{"compound": "monoclinic InCo5S8", "space_group": "C2/m, monoclinic", "method": "MACE-MPA-0 (machine-learned potential)", "Voigt–Reuss–Hill shear modulus [GPa]": 35.56, "VRH-averaged elastic modulus E [GPa]": 92.75, "Poisson's ratio from the Hill-averaged bulk and shear moduli": 0.304, "polycrystalline longitudinal elastic wave velocity vl [km s⁻¹]": 5.010, "transverse elastic wave velocity in the polycrystal [km s⁻¹]": 2.658, "Debye temperature from elastic constants [K]": 353.2}
{"compound": "rhombohedral Fr4CdP2", "space_group": "R-3m, rhombohedral", "method": "DFT-PBEsol", "Voigt–Reuss–Hill shear modulus [GPa]": 6.10, "VRH-averaged elastic modulus E [GPa]": 15.95, "elastic stiffness constant C11 [GPa]": 23.23, "elastic stiffness constant C12 [GPa]": 9.55, "elastic stiffness constant C13 [GPa]": 6.90}